Ta3S2 (space group I4/mmm) was studied in HSE06+D3(BJ), where its density of states N(E) averaged over approximately EF ± 0.4 eV equals 0.368 states/eV per atom.

Cr substituting for Fe in full-Heusler FeCo₂Ga (25% Cr) was studied in r2SCAN, where its density of states N(E) averaged over approximately EF ± 0.4 eV equals 0.512 states/eV per atom, its spin polarisation near the Fermi level equals 16.46 %, its net magnetic moment of the simulation cell (spin only) equals 18.43 μ_B and its maximum atom-resolved spin moment equals 2.887 μ_B.

Within r2SCAN+D3(BJ)-ATM, a neutral vacant Zr site (site 3 of 3) in Zr₃Nb₄N₇ (space group Cm) (42-atom cell) is found to have a density of states N(E) averaged over approximately EF ± 0.4 eV of 0.244 states/eV per atom.

YScSb2 (space group P-3m1) was studied in mBEEF (remark: doubtful), where its density of states N(E) averaged over approximately EF ± 0.4 eV equals 0.182 states/eV per atom.

Neutral H in an interstitial position in SrAg₂Zn (space group R3m) (32-atom cell) was studied in r2SCAN+D3(BJ), where its density of states N(E) averaged over approximately EF ± 0.4 eV equals 0.394 states/eV per atom.

Ru substituting for In in fluorite-type AuIn₂ (12.5% Ru) was studied in r2SCAN, where its density of states N(E) averaged over approximately EF ± 0.4 eV equals 0.477 states/eV per atom, its spin polarisation near the Fermi level equals -17.15 % and its maximum atom-resolved spin moment equals 1.950 μ_B.

Neutral C in an interstitial position in Ca₈As₅Se (space group I-4) (28-atom cell) was studied in HISS, where its density of states N(E) averaged over approximately EF ± 0.4 eV equals 0.058 states/eV per atom.

Cs2K2NiO4 (space group Cm) was studied in LDA, where its density of states N(E) averaged over approximately EF ± 0.4 eV equals 0.646 states/eV per atom, its spin polarisation near the Fermi level equals -81.03 % and its maximum atom-resolved spin moment equals 0.862 μ_B.

Bi substituting for As in Hf4C2AsS (space group P-6m2) (1 in 4) was studied in r2SCAN+D3(BJ)-ATM+SOC, where its density of states N(E) averaged over approximately EF ± 0.4 eV equals 0.307 states/eV per atom.

Within LDA, Ca2Pd3AuAs4 (space group P-4m2) is found to have a density of states N(E) averaged over approximately EF ± 0.4 eV of 0.363 states/eV per atom.

Within vdW-DF-cx, a neutral vacant Sb site in Ti₄AuSbN₂ (space group P-6m2) (32-atom cell) is found to have a density of states N(E) averaged over approximately EF ± 0.4 eV of 0.692 states/eV per atom.

Within r2SCAN, As substituting for Sn in YZnSn (space group P63/mmc) (1 in 12) is found to have a density of states N(E) averaged over approximately EF ± 0.4 eV of 0.220 states/eV per atom.

Ni substituting for Co (site 1 of 7) in Co₇Ag₅Cu₂ (space group P3m1) (14.3% Ni) was studied in TASK, where its density of states N(E) averaged over approximately EF ± 0.4 eV equals 0.624 states/eV per atom, its spin polarisation near the Fermi level equals -60.24 %, its net magnetic moment of the simulation cell (spin only) equals 12.08 μ_B and its maximum atom-resolved spin moment equals 2.024 μ_B.

A neutral H interstitial in GeS (space group Amm2) (24-atom cell) was studied in r2SCAN-L, where its density of states N(E) averaged over approximately EF ± 0.4 eV equals 0.150 states/eV per atom.

Within r2SCAN, HfWSi₂C₄ (space group Cm) is found to have a density of states N(E) averaged over approximately EF ± 0.4 eV of 0.332 states/eV per atom.

Within HSE06, CaLaY₂Ru (space group P4/mmm) is found to have a density of states N(E) averaged over approximately EF ± 0.4 eV of 0.788 states/eV per atom.

Within LDA, Hf₂CN (space group R3m) is found to have a density of states N(E) averaged over approximately EF ± 0.4 eV of 0.340 states/eV per atom.

Sb substituting for Se in K₂Sc₂Bi₂Se (space group I4/mmm) (1 in 5) was studied in HSE06, where its density of states N(E) averaged over approximately EF ± 0.4 eV equals 0.195 states/eV per atom.

Si substituting for Mn in L12 MnPt₃ (1 in 8) was studied in HSE06, where its density of states N(E) averaged over approximately EF ± 0.4 eV equals 0.493 states/eV per atom, its spin polarisation near the Fermi level equals 8.70 %, its net magnetic moment of the simulation cell (spin only) equals 36.59 μ_B and its maximum atom-resolved spin moment equals 4.351 μ_B.

Within r2SCAN, Cr₃As (space group Pm-3n) is found to have a density of states N(E) averaged over approximately EF ± 0.4 eV of 0.815 states/eV per atom.

Within r2SCAN, RuNiGe₄ (space group Fmmm) is found to have a density of states N(E) averaged over approximately EF ± 0.4 eV of 0.397 states/eV per atom.

A neutral Ti vacancy (site 7 of 9) in Ti13Si3 (space group Pmm2) (32-atom cell) was studied in HSE06, where its density of states N(E) averaged over approximately EF ± 0.4 eV equals 0.656 states/eV per atom.

SnPt₃Se₈ (space group P-3m1) was studied in optB88-vdW, where its density of states N(E) averaged over approximately EF ± 0.4 eV equals 0.169 states/eV per atom.

Within rMS-RPBEl, a neutral Cd-on-Yb antisite in YbCu4Cd (space group F-43m) (24-atom cell) (remark: doubtful) is found to have a density of states N(E) averaged over approximately EF ± 0.4 eV of 0.412 states/eV per atom.